Calculated properties

Task: estimate the PBE+D3(BJ) result for a nanosheet of Hf$_{2}$ZrS$_{3}$Se$_{3}$ [Cm] (thickness of 2 layers).
Answer: ionization potential 5.7 eV

Q: What does PBE give for the (11$\bar{2}$0) surface of CdGePAs [R3m] (4.1 Å thick)?
A: The ionization potential is 5.5 eV.

Task: estimate the LDA result for the (11$\bar{2}$0) surface of ordered AlAs$_{0.5}$P$_{0.5}$ [P3m1] (9.9 Å thick).
Answer: ionization potential 5.7 eV

Task: estimate the HSEsol result for the (100) surface of ordered PbS$_{0.5}$Se$_{0.5}$ [Pmn2$_{1}$] (6.4 Å thick).
Answer: ionization potential 4.8 eV

Task: estimate the PBEsol result for the (001) surface of HfGeO$_{4}$ [I4$_{1}$/a] (5.3 Å thick).
Answer: ionization potential 7.4 eV

Q: What does LDA give for Al$_{\mathrm{Sn}}$ in a sheet of ordered Sn$_{0.5}$Ge$_{0.5}$S (with 25% aluminum) (remark: doubtful)?
A: The ionization potential is 4.7 eV.

Q: What does rev-vdW-DF2 give for a nanosheet of InGaSSe [R3m] (thickness of 3 layers) (remark: doubtful)?
A: The ionization potential is 6.0 eV.

Q: What does PBEsol give for the (11-20) surface of GaAlN2 [P3m1] (7.9 Å film)?
A: The ionization potential is 5.8 eV.

Q: What does revPBE+D3(BJ) give for the (11$\bar{2}$0) surface of InGaPAs [R3m] (8.3 Å thick)?
A: The ionization potential is 5.1 eV.

Q: What does PBE give for the (11$\bar{2}$0) surface of RbLaO$_{2}$ [R$\bar{3}$m] (7.5 Å thick)?
A: The ionization potential is 3.2 eV.

Task: estimate the HSEsol result for a sheet of InSb3Te6 (remark: doubtful).
Answer: ionization potential 5.2 eV

Task: estimate the r2SCAN result for the (010) surface of brookite TiO$_{2}$ [Pbca] (13.8 Å thick).
Answer: ionization potential 8.2 eV
Experiment gives TiO2 (phase not stated) an ionisation energy of 7.3 eV.

Q: What does r2SCAN give for a nanosheet of Hf$_{2}$TiSe$_{6}$ [R$\bar{3}$] (1 layer thick)?
A: The ionization potential is 5.6 eV.

Task: estimate the r2SCAN result for the (11$\bar{2}$0) surface of ordered Sc$_{0.5}$Ga$_{0.5}$N [P3m1] (10.1 Å thick).
Answer: ionization potential 4.5 eV

Task: estimate the PBE+D4 result for the (11$\bar{2}$0) surface of ordered CdS$_{0.5}$Se$_{0.5}$ [R3m] (8.4 Å thick).
Answer: ionization potential 5.8 eV

Q: What does PBEsol give for the (0001) surface of α-quartz SiO$_{2}$ [P3$_{1}$21] (10.9 Å thick)?
A: The ionization potential is 8.4 eV.
In experiments on SiO2 (amorphous), the ionisation energy is 9.4 eV.

Task: estimate the PBE result for the (110) surface of chalcopyrite BeSiN$_{2}$ (8.6 Å thick).
Answer: ionization potential 6.2 eV

Q: What does LDA give for the (11$\bar{2}$0) surface of HgGaAlO$_{4}$ [R3m] (4.7 Å thick)?
A: The ionization potential is 6.9 eV.

Q: What does PBE+D3(BJ) give for a nanosheet of BiSbSeS$_{2}$?
A: The ionization potential is 5.7 eV.

Q: What does PBE give for the (111) surface of antifluorite Rb2S [Fm-3m] (13.6 Å film)?
A: The ionization potential is 2.9 eV.

Q: What does PBE give for the (100) surface of Cd$_{2}$ZnTe$_{3}$ [I$\bar{4}$m2] (4.6 Å thick)?
A: The ionization potential is 5.4 eV.

Q: What does PBE give for the (11$\bar{2}$0) surface of ScZnInO$_{4}$ [R3m] (5.2 Å thick)?
A: The ionization potential is 5.4 eV.

Q: What does LDA give for a nanosheet of TiAsI [P3m1] (1 layer thick) (remark: doubtful)?
A: The ionization potential is 5.6 eV.

Q: What does PBE+D3(BJ) give for the (11-20) surface of InGaN2 [P3m1] (5.0 Å film)?
A: The ionization potential is 5.1 eV.